1. Lu₂YTe₂Br₅ (P1̄): the learned potential PET-MAD, at its own relaxed structure and not DFT's MLIP-relaxed volume 38.52 A^3/atom, E_f (MLIP energies, MLIP-relaxed geometries) -1.914 eV/atom, MLIP energy above competing phases (MLIP-relaxed structures) 35 meV atom⁻¹